Simulation summary

## amorphous InGaZnO4 of low density (5.24 g/cm³), O atom (bonded to 2 In and 2 Ga at 1.86 to 2.33 Å), defect-free, quenched sample 1
r2SCAN with semicore states results
remark: such values missed their lab check; a learned potential made the glass
quadrupole coupling C_Q of ¹⁷O: -4.02 MHz

## elemental silicon-I, substitutional indium paired with carbon in an interstitial position (In_Si–Cᵢ), charge 0, spin 1/2, about Cs symmetry, nucleus: Si with 4 Si at 2.32 to 2.36 Å, 3.36 Å from the atom with the most spin, mean of 2 alike
r2SCAN on HSE06 geometries results
remark: sensitive to the k-mesh
net spin on the atom (in its Voronoi cell): 0.043 electrons

## TiO₂ in the anatase structure with Ti-site substitution of 2 Hf per 8 f.u., one SQS supercell relaxed to zero stress, C2/m symmetry
r2SCAN+rVV10 results
remark: not checked against measurements
shortest lattice constant: 3.822 Å
middle lattice constant: 3.827 Å
longest lattice constant: 9.818 Å
volume per formula unit: 35.90 Å³
largest displacement from an ideal site: 0.14 Å

## W(110) surface reaction step WO₂Cl₂(s) + BH₂(s) → WO₂Cl(s) + BH₂Cl(s), with (s) denoting an adsorbed surface species
harmonic transition-state theory on rev-vdW-DF2 results
remark: this method missed its lab check on barriers; an earlier saddle may be higher
log10 of the backward rate constant in s⁻¹ (300 °C, per site at unit coverages): 9.2

## isolated slab with 3 metal-atom layers built from bulk P21/c HfO₂ in the (111) orientation, without adsorbed species
r2SCAN on r2SCAN+rVV10 geometries results
remark: not checked against measurements
surface energy (mean of both faces): 1.5 J/m2
energy relative to the bulk monoclinic (P21/c) phase: 742.3 meV per cation
magnitude of the difference between its faces' vacuum levels: 0.00 eV

## rutile-phase TiO₂, C2/m phase, (111) film under 25% of the coherent epitaxial strain for IrO₂
DD-PBE0 on r2SCAN+rVV10 geometries results
remark: not checked against measurements; its symmetry isn't settled
calculated band gap: 3.0 eV

## TiHF3 adsorbed on Al-terminated Al3Ti(110)
r2SCAN+rVV10//rev-vdW-DF2 results
remark: the same calculation in rev-vdW-DF2 missed its lab check
formation energy (against Ti(s), HF(g) and H2(g)): -6.86 eV

## theta-aluminum(III) oxide (C2/m), fluorine substitutional on oxygen (F_O), lowest-energy configuration for each charge state
DFT (r2SCAN) results
remark: not checked against measurements
lowest principal value of the elastic dipole (positive if it expands the crystal) (charge +1, Fermi level at the valence band top): 0.0 eV
middle principal value of the elastic dipole (positive if it expands the crystal) (charge +1, Fermi level at the valence band top): 2.5 eV
highest principal value of the elastic dipole (positive if it expands the crystal) (charge +1, Fermi level at the valence band top): 3.1 eV

## PtAl2 (Fm-3m), O trapped at a vacancy of Al
PBEsol on rescaled r2SCAN geometries results
remark: not checked against measurements; a lower, broken-up form of the interstitial isn't counted
log10 of the vacancies per host atom needed to trap half of the O (100 °C): -15.3
log10 of the vacancies per host atom needed to trap half of the O (400 °C): -8.6
log10 of the vacancies per host atom needed to trap half of the O (800 °C): -5.5

## the reaction NH* → H* + N* on Ir(111) precovered with 5.8 NH per nm², 1.03 nm² cell
optB88-vdW//rev-vdW-DF2 results
remark: not checked against measurements
reaction energy (each species adsorbed separately): 0.01 eV

## interstitial H in a TaC(001)/m-HfO₂(001)/TaC(001) stack, 3.8 Å into the electrode, measured from interface 2, 7.5×10¹³/cm²
DFT (r2SCAN) results
remark: one site in one model; only its sign was checked against measurements
shift of the electron barrier (positive if the effective work function rises): 0.01 eV

## monoclinic zirconium(IV) oxide, chlorine substitutional on oxygen (Cl_O), charge +2, spin 1/2, on the O site with 3 Zr at a mean 2.09 Å, about C1 symmetry, nucleus: Zr with 7 O at 2.05 to 2.31 Å, 2.15 Å from the atom with the most spin
r2SCAN on HSE06 geometries results
remark: this charge is never the stable one
quadrupole coupling eQVzz/h of ⁹¹Zr: -18.0 MHz
net spin on the atom (in its Voronoi cell): -0.013 electrons

## amorphous In-Ga-Zn oxide (In:Ga:Zn = 5:1:6), Zn atom (neighbours O at 1.98, 2.03, 2.08, 2.15 and 2.49 Å; nearest metal Zn at 2.91 Å; 3.92 Å from the defect) at an O vacancy (charge +1; the missing O was bonded to 1 In, 1 Ga and 2 Zn; nearest metals Ga at 1.6 Å, In at 2.1 Å, Zn at 2.2 Å, Zn at 2.9 Å and Zn at 2.9 Å)
HSE06 on r2SCAN geometries results
remark: not checked against measurements; a learned potential made the glass; it may ionize in a larger cell; the isotropic part lacks core polarization; this form is never the stable one in HSE06
isotropic ⁶⁷Zn hyperfine coupling: 14.3 MHz
principal ⁶⁷Zn hyperfine value (smallest in size): 13.2 MHz
principal ⁶⁷Zn hyperfine value (middle in size): 13.7 MHz
principal ⁶⁷Zn hyperfine value (largest in size): 15.9 MHz

## bimolecular gas-phase exchange BCl₃ + SiH(CH₃)₃ → BHCl₂ + SiCl(CH₃)₃
transition-state theory with Eckart tunneling on ωB97M-V//ωB97X-D3(BJ) results
remark: not checked against measurements
log10 of the reaction probability per collision (100 °C, high-pressure limit): -13.2
log10 of the reaction probability per collision (200 °C, high-pressure limit): -11.4
log10 of the reaction probability per collision (300 °C, high-pressure limit): -10.3
log10 of the reaction probability per collision (400 °C, high-pressure limit): -9.5

## amorphous InGaO_x (In/Ga = 2/1), In atom (neighbours O at 2.00, 2.07, 2.12, 2.15, 2.34 and 2.45 Å; nearest metal In at 2.96 Å; 5.21 Å from the defect) at an O vacancy (charge +1; the missing O was bonded to 2 In and 1 Ga; nearest metals Ga at 1.8 Å, In at 2.2 Å, In at 2.6 Å, In at 3.2 Å and In at 3.4 Å)
HSE06 on r2SCAN geometries results
remark: not checked against measurements; a learned potential made the glass; it may ionize in a larger cell; this method's Ga and In couplings were 30 to 70% too small in two measured radicals; the isotropic part lacks core polarization; this form is never the stable one in HSE06
isotropic ¹¹⁵In hyperfine coupling: 105 MHz
principal ¹¹⁵In hyperfine value (smallest in size): 102 MHz
principal ¹¹⁵In hyperfine value (middle in size): 103 MHz
principal ¹¹⁵In hyperfine value (largest in size): 111 MHz

## LaB₂C₂ (P4/mbm), DFT-r2SCAN optimised crystal structure
r2SCAN + SOC + Boltzmann transport with a constant mean free path results
remark: the same calculation in r2SCAN missed its lab check
apparent carrier density from the size of the mean Hall coefficient at 295 K: 2.02 ×10²² cm⁻³
Hall mobility at 295 K per nm of mean free path: 1.79 cm²/(V s)

## thermal atomic layer deposition of Rh on Rh(111) from RhCl₃ and O₂, with RhCl₃ dosed first, doses: 10 Pa for 2 s then 100 Pa for 10 s, with 5 s purges
a mean-field microkinetic model on optB88-vdW//rev-vdW-DF2 (worse than guessing on published processes) results
remark: this model missed its lab check; no growth of Rh, with solid RhO2 favoured; that may be false, as this functional puts deposition too far uphill
net Rh growth per cycle (100 °C): 0.00 atoms/nm²
net Rh growth per cycle (200 °C): 0.00 atoms/nm²
net Rh growth per cycle (300 °C): 0.00 atoms/nm²

## a-Ga₂O₃, Ga atom (neighbours O at 1.81, 1.83, 1.90 and 1.90 Å; nearest metal Ga at 3.02 Å; 4.14 Å from the defect) at interstitial H (charge 0; as H on metal; nearest metals Ga at 1.8 Å, Ga at 1.9 Å, Ga at 2.4 Å, Ga at 2.9 Å and Ga at 3.0 Å)
LAK on r2SCAN geometries results
remark: a learned potential made the glass; the structure isn't a minimum in HSE06; this form is never the stable one in HSE06
net s spin on the atom (in its PAW sphere): 0.002 electrons
net p spin on the atom (in its PAW sphere): 0.003 electrons
net d spin on the atom (in its PAW sphere): 0.001 electrons

## S phase (Al₂CuMg)
r2SCAN + SOC results
remark: not checked against measurements
ballistic conductance per area (across the (111) plane): 0.649 ×10¹⁵ S/m²
ballistic conductance per area (mean over all planes): 0.614 ×10¹⁵ S/m²

## overlayer of Al₂O₃ on (001)-oriented InAs terminated by indium atoms, In atom (bonded to 3 O at 2.14 to 2.25 Å and 2 As at 2.66 to 2.91 Å; at the interface) in a stack
PBEsol ΔSCF on HSE06 geometries results
remark: atoms' shifts narrowly missed their lab check; one small model of the interface
core-level In 3d binding-energy shift (relative to the mean line inside the InAs): 0.28 eV
initial-state part of the In 3d shift (relative to the mean line inside the InAs): -0.13 eV
final-state (screening) part of the In 3d shift (relative to the mean line inside the InAs): 0.41 eV

## isolated neutral Fe–Pd diatomic system, lowest-energy electronic solution found, vs. two non-interacting atoms
scalar-relativistic CCSD(T) results
remark: not checked against measurements
interaction energy (0.7 Å apart): 554.3 eV
interaction energy (0.8 Å apart): 317.5 eV
interaction energy (0.9 Å apart): 189.6 eV
interaction energy (1 Å apart): 116.2 eV
interaction energy (1.1 Å apart): 72.22 eV
interaction energy (1.3 Å apart): 28.25 eV

## Yb-substituted AlN in the zinc blende structure, with an Yb cation site fraction of 4.17%, zero pressure, one Al₄₆Yb₂N₄₈ SQS
DFT (LDA) results
remark: not checked against measurements
energy relative to the wurtzite phase: 51.6 meV per formula unit

## bare Mo(110), reaction MoO2Br2 → MoBr* + O* + O* + Br* (in which further bonds part too), 1.12 nm² cell
optB88-vdW//r2SCAN+rVV10 results
remark: not checked against measurements; other bonds change too
reaction energy (from the separated reactants to the adsorbed products, with the surface annealed): -5.91 eV

## Zr adatom on Al-terminated L12 Al3Zr(110), bulk-terminated, minimum-surface-energy termination
PBEsol + transition-state theory with r2SCAN vibrations results
remark: the same calculation in r2SCAN missed its lab check on pure metals' adatoms
log10 of the defect's own diffusion coefficient in cm²/s at 300 °C (across [001]): -13.2
log10 of the surface mass-transport diffusivity δD in cm³/s at 100 °C (across [001], stoichiometric crystal): -42.5
log10 of the surface mass-transport diffusivity δD in cm³/s at 300 °C (across [001], stoichiometric crystal): -31.1
log10 of the surface mass-transport diffusivity δD in cm³/s at 400 °C (across [001], stoichiometric crystal): -27.9

## wurtzite AlN (P63mc), interstitial Ta, with the pure elements as reservoirs
hybrid DFT (HSE06) results
remark: a lower state may be missing; an unsure finite-size correction; a hybrid suits this metal reservoir poorly; not checked against measurements
formation energy with Fermi level at valence band top (charge +5): -1.93 eV

## amorphous SiOₓ (x = 1.5) containing one interstitial K atom, charge q = +1, EF − E_VBM = Eg/2, mean of the per-cell minimum-energy sites
DD-PBE0 on r2SCAN geometries results
remark: not checked against measurements; the glass is a bond-switching model
solution energy (against a free K atom): -2.43 eV

## HfO₂ in the polar orthorhombic Pca2_1 structure with Mo replacing 12.5% of the cations and 6.25% of the cation sites left empty for charge compensation, stress-free, one Hf₂₆Mo₄O₆₄ SQS, monodomain, 1 = long axis, 3 = polarization direction with fluorite as the nonpolar reference
r2SCAN+rVV10 results
remark: not checked against measurements; uncertain, as one strain is very soft; functionals disagree widely
piezoelectric constant d33: -3.0 pm/V

## conversion of HF and GeH₃(GeH₃) to GeH₂F(GeH₃) and H₂ in an aqueous medium, 1 M undissociated species in pure water, implicit solvent only
PBE0-D3(BJ)/SMD//B3LYP-D4 results
remark: checked against only a few measurements; the continuum hydrates HF too weakly
Gibbs energy of reaction at 25 °C: -21.7 kJ/mol

## interfacial Zn at coincident Mo(001)/TiN(001), 0.79 nm² of interface per solute atom, surface cell ratio 8:9, relative rotation 45°, residual TiN strain -0.7% / -0.7%
RPBE results
remark: not checked against measurements; an idealized interface, with no sites tried inside the TiN
segregation energy from a substitutional site in bulk Mo (negative if bound) (most stable site): -1.60 eV

## loss of one H atom from adsorbed CH₃CH(CH₃)CH₂C(CH₃)CH₃ to the Ru(0001) surface, leaving CH₃CH(CH₃)CHC(CH₃)CH₃* and H*
RPBE//rev-vdW-DF2 results
activation barrier from the adsorbed reactant: 0.25 eV

## gas-phase ion-pair formation e⁻ + SnCl2(thf) → SnCl(thf)⁺ + Cl⁻ + e⁻, thf: tetrahydrofuran
B2GP-PLYP-D3(BJ)//ωB97X-D3(BJ) results
remark: not checked against measurements
thermochemical threshold energy at 0 K: 6.42 eV

## W(001)/o-Hf₀.₅Zr₀.₅O₂/W(001) capacitor with an excess of 6.0 O/nm², O atom (bonded to 1 W at 1.85 Å and 1 Hf at 1.95 Å with an angle of 127°; 2.7 Å from the defect's centre; 1.5 Å into the orthorhombic Hf0.5Zr0.5O2 from the electrode's outer plane that the polarization points away from) at F on O's site (1.9 Å into the orthorhombic Hf0.5Zr0.5O2 from the electrode's outer plane that the polarization points away from) in a stack
LAK ΔSCF on r2SCAN geometries results
remark: atoms' shifts narrowly missed their lab check; one small model of the interface; the stack has a lower, rebuilt form
core-level O 1s binding-energy shift (relative to the same atom without the defect): 0.37 eV